DFT results

Compound & System & Theory & Remark & Result \\
\hline
amorphous Si$_{3}$N$_{4}$ film surface with NH$_{2}$ and NH site densities of 4.3 and 4.3 nm⁻², respectively & reaction C11H19O2* + H2 → Hthd + H* at a full inhibitor layer of 2,2,6,6-tetramethyl-3,5-heptanedione (enol) (bound by Hthd + NH2* → C11H19O2* + NH3; 1.7 per nm²), surface cell area 1.16 nm², p = 10 Pa & transition-state theory on ωB97M-V//r2SCAN+rVV10 & r2SCAN+rVV10 missed its lab check on layers' densities and losses; its edge-sharing tetrahedra may be unusually reactive; one patch of a glass that a learned potential made; the slab has a lower form & E$_{A}$ (Arrhenius) for volatile product desorption at 250 °C 0.82 eV; log10 k in s⁻¹ for the product desorption step at 250 °C 10.4 \\
hydroxylated monoclinic HfO2(-111), with 2.3 terminal OH and 2.3 bridging OH per nm² & reaction OH* + aniline → NHPh* + H2O, 1.31 nm² cell, gas at 10 Pa & transition-state theory on rev-vdW-DF2//r2SCAN+rVV10 & not checked against measurements; with estimated vibrations & E$_{A}$ (Arrhenius) for volatile product desorption at 250 °C 0.92 eV; log10 k in s⁻¹ for the product desorption step at 250 °C 7.7 \\
noncrystalline SiO$_{2}$ having OH at an areal density of 4.1 per nm², plus the surface species produced by O-H* + Ru(PhEt)(Et-chd) → O-Ru(PhEt)(Et-chd·H)* & reaction Ru(PhEt)(Et-chd·H)* + H2 → RuH(PhEt)* + Et-chd·H2, surface cell area 1.45 nm², p = 10 Pa & transition-state theory on r2SCAN+rVV10 & not checked against measurements; one patch of a glass that a learned potential made; the precursor's own reaction is doubtful; the slab has a lower form & E$_{A}$ (Arrhenius) for volatile product desorption at 250 °C 0.68 eV; log₁₀ of the Arrhenius prefactor for desorption of the gaseous reaction product, in s⁻¹, at 250 °C 17.4; log10 k in s⁻¹ for the product desorption step at 250 °C 10.9 \\
a-WO$_{3}$ with 4.1 OH/nm² (W native oxide model) & reaction OH* + Hacac → acac* + H2O (Hacac = acetylacetone (enol)), surface cell area 1.46 nm², p = 10 Pa & transition-state theory on optB88-vdW//r2SCAN+rVV10 & not checked against measurements; one patch of a glass that a learned potential made; other bonds change too; with estimated vibrations & E$_{A}$ (Arrhenius) for volatile product desorption at 250 °C 0.44 eV; log10 k in s⁻¹ for the product desorption step at 250 °C 12.2 \\
a-Al$_{2}$O$_{3}$ (7.2 OH/nm²) & reaction O-H* + Si(nPr)Cl3 → O-Si(nPr)Cl2* + HCl (Si(nPr)Cl3 = trichloro(propyl)silane), surface cell area 1.11 nm², p = 10 Pa & transition-state theory on ωB97M-V//r2SCAN+rVV10 & not checked against measurements; one patch of a glass that a learned potential made; other bonds change too; the slab has a lower form & E$_{A}$ (Arrhenius) for volatile product desorption at 250 °C 0.34 eV; log10 k in s⁻¹ for the product desorption step at 250 °C 11.9 \\
a-TiO$_{2}$ (4.1 OH/nm²) & reaction O-H* + HfCl4 → O-HfCl3* + HCl at a full inhibitor layer of trimethoxy(propyl)silane (bound by Si(nPr)(OMe)3 + H* → SiC5H13O2* + CH4O; 2.0 per nm²), less one molecule per cell,, surface cell area 1.46 nm², p = 10 Pa & transition-state theory on optB88-vdW//r2SCAN+rVV10 & not checked against measurements; one patch of a glass that a learned potential made; with estimated vibrations & E$_{A}$ (Arrhenius) for volatile product desorption at 250 °C 0.54 eV; log10 k in s⁻¹ for the product desorption step at 250 °C 10.6 \\
clean tungsten (110) surface & reaction C6H6N* + NH3 → aniline + NH2* at a full inhibitor layer of aniline (bound by aniline → C6H6N* + ½ H2; 2.0 per nm²), surface cell area 1.48 nm², p = 10 Pa & transition-state theory on r2SCAN+rVV10 & this method missed its lab check on layers' densities and losses; the reference surface relaxed to a lower form & E$_{A}$ (Arrhenius) for volatile product desorption at 250 °C 2.04 eV; log₁₀ of the Arrhenius prefactor for desorption of the gaseous reaction product, in s⁻¹, at 250 °C 19.8; log10 k in s⁻¹ for the product desorption step at 250 °C 0.2 \\
a-MoO$_{3}$ surface (4.1 OH nm⁻²) representing the native oxide of molybdenum & reaction O-H* + HfCp(NMe2)3 → O-Hf(C5H5)(NMe2)2* + HNMe2 (HfCp(NMe2)3 = (cyclopentadienyl)tris(dimethylamido)hafnium), surface cell area 1.46 nm², p = 10 Pa & transition-state theory on r2SCAN+rVV10 & not checked against measurements; an upper limit; one patch of a glass that a learned potential made & E$_{A}$ (Arrhenius) for volatile product desorption at 250 °C 0.64 eV; log₁₀ of the Arrhenius prefactor for desorption of the gaseous reaction product, in s⁻¹, at 250 °C 18.1; log10 k in s⁻¹ for the product desorption step at 250 °C 11.9 \\
a-Ta$_{2}$O$_{5}$ (4.7 OH/nm²) & reaction OH* + aniline → NHPh* + H2O, surface cell area 1.27 nm², p = 10 Pa & transition-state theory on ωB97M-V//r2SCAN+rVV10 & not checked against measurements; one patch of a glass that a learned potential made; the slab has a lower form & E$_{A}$ (Arrhenius) for volatile product desorption at 250 °C 0.44 eV; log10 k in s⁻¹ for the product desorption step at 250 °C 11.9 \\
Cu2O(100) with 5.6 bridging OH per nm² (a model of copper's native oxide) & reaction C2H3O2* + H2O → AcOH + OH* at a full inhibitor layer of acetic acid (bound by AcOH + OH* → C2H3O2* + H2O; 5.6 per nm²), 1.43 nm² cell, gas at 10 Pa & transition-state theory on r2SCAN+rVV10 & this method missed its lab check on layers' densities and losses; the reference surface relaxed to a lower form & E$_{A}$ (Arrhenius) for volatile product desorption at 250 °C 0.79 eV; log₁₀ of the Arrhenius prefactor for desorption of the gaseous reaction product, in s⁻¹, at 250 °C 17.8; log10 k in s⁻¹ for the product desorption step at 250 °C 10.1 \\
TiN(111) ending in a complete oxygen layer at the would-be nitrogen sites, with every third O atom bonded to H & reaction O-H* + MoO2Cl2 → O-MoO2Cl* + HCl, surface cell area 0.93 nm², p = 10 Pa & transition-state theory on r2SCAN+rVV10 & not checked against measurements & E$_{A}$ (Arrhenius) for volatile product desorption at 250 °C 0.42 eV; log₁₀ of the Arrhenius prefactor for desorption of the gaseous reaction product, in s⁻¹, at 250 °C 15.1; log10 k in s⁻¹ for the product desorption step at 250 °C 11.0 \\